1. Ba8ScHf3Ta4O24 (P3m1), neutral O vacancy, O-rich: r2SCAN E_form 6.03 eV
2. AsTe3 (R-3m): r2SCAN+rVV10 average volume per atom 29.5 Å^3/atom